First-principles data

Crystal	Space group	Case	Method	Remark	Result
As2Ga4PSb	Amm2	neutral v_P defect, 32-atom cell, chemical potentials of the pure elements	HSE06	doubtful: it includes the strain energy of another functional's geometry	E_f 3.72 eV
CaNi4Sb2(101)	I4/mcm	13.5 Å thin film	r²SCAN-L	-	work function Φ 3.88 eV
AgAl5Ni4	P4/mmm	-	LDA	-	DOS within ~0.2 eV of EF 0.368 states/eV per atom
LaMoO4	I41/amd	-	PBEsol+SOC	-	highest spin magnetic moment among all atomic sites 0.655 μ_B; max. abs. orbital moment on a single atom 0.085 μ_B